Q: What does DFT (PBEsol) give for a sheet of WTiTe₃Se?
A: The theoretical E_gap is 0.00 eV.

Task: estimate the MACE-MPA-0 (machine-learned potential) result for Y₃Fe₂ in P6₃/m.
Answer: arithmetic mean of the Voigt and Reuss shear moduli 22.50 GPa, E_Hill 59.74 GPa, elastic stiffness constant C11 84.56 GPa, elastic stiffness constant C12 43.08 GPa, elastic stiffness constant C13 43.88 GPa and elastic stiffness constant C33 89.70 GPa

Task: estimate the hybrid DFT (HSE06) result for a (11-20) film of MgTe (about 9 Å thick, with selenium in place of the outermost tellurium).
Answer: theoretical E_gap 3.52 eV

Task: estimate the hybrid DFT (HSE06) result for the CuGaPCl(112̄0) surface in R3m (t_film = 7.7 Å).
Answer: theoretical smallest direct gap 2.958 eV

Q: What does SevenNet-l3i5 (machine-learned potential) give for the MgZn₃O₄(112̄0) surface in R3m (t_film = 6.5 Å)?
A: The surface energy per unit area is 0.98 J/m².

Q: What does DFT-LDA give for the 3C-SiC(110) surface (H-terminated 4.6 Å slab)?
A: The surface energy referenced to the bulk and molecular H₂ is -0.176 J/m².

Task: estimate the PET-OMat-S (machine-learned potential) result for the (11-20) surface of TiCrC2 in R-3m (7.3 Å film).
Answer: surface energy per unit area 2.52 J/m²

Task: estimate the hybrid DFT (HSE06) result for the (010) surface of ScAlN2 in Pmmn (8.7 Å film).
Answer: theoretical smallest direct gap 2.341 eV

Task: estimate the WC result for bcc W.
Answer: electronic density of states near the Fermi level (within about 0.2 eV) 0.452 states/eV per atom and mean Fermi speed 8.252 10⁵ m/s

Q: What does DFT (PBE) give for the Ga₄AlP₂As₃(112̄0) surface in R3m (t_film = 7.8 Å)?
A: The theoretical smallest direct gap is 1.576 eV.

Task: estimate the DFT (PBEsol) result for P_As in InAlAsSb in R3m (1/7 substitution).
Answer: a-axis length 4.293 angstrom, unit cell dimension c 21.30 angstrom, average distance from the impurity site to the 4 nearest atoms 2.510 angstrom and per-atom volume change ΔV/V0 -0.729 %

Q: What does DFT (r2SCAN) give for the wurtzite CdSe(101̄0) surface in P6₃mc (t_film = 7.4 Å) (remark: doubtful: it includes the strain energy of another functional's geometry)?
A: The surface energy per unit area is 0.32 J/m².

Task: estimate the DFT (r2SCAN) result for neutral Hᵢ in CrSi₂ in I4/mmm (27-site supercell, μ_Cr at the Cr-rich limit) (remark: doubtful: it includes the strain energy of another functional's geometry).
Answer: formation energy E_f 1.40 eV

Task: estimate the DFT (PBE) result for a neutral N interstitial in ZnAl6 in R-3m (28-atom cell, Al-rich).
Answer: formation energy E_f -0.83 eV

Q: What does DFT (PBE) give for the ScCuP₂(100) surface in P4/nmm (t_film = 7.2 Å)?
A: The mean nearest-neighbor separation is 2.378 angstrom, the z_max − z_min of the slab's atomic positions is 5.860 angstrom and the shortest interatomic distance d_min is 2.263 angstrom.

Q: What does PBE+D3(BJ) give for Au₂ZnSiO₄ in P3̄m1?
A: The a-axis length is 2.822 angstrom and the unit cell dimension c is 14.56 angstrom.